When gaseous LaCl2(OEt)⁻ (doublet, anion of: dichloro(ethoxo)lanthanum) is calculated with ωB97X-D3(BJ), the r(La-Cl) (center to ligand) is 2.690 Å, the lanthanum–oxygen distance is 2.182 Å, the Cl–La–Cl valence angle is 114 °, the minimum Cl-La-O angle is 109 ° and the widest Cl–La–O angle is 111 °.